First-principles data

We ran r²SCAN on the substitutional-interstitial Ag-C pair (Ag on the Cu site) in Cu in Fm-3m (supercell of 108 sites, pair distance 4.04 Å, 1 shared host neighbour, C with 6 neighbouring Cu) (remark: not checked against measurements) and found that its binding energy (positive if they attract) is 0.008 eV.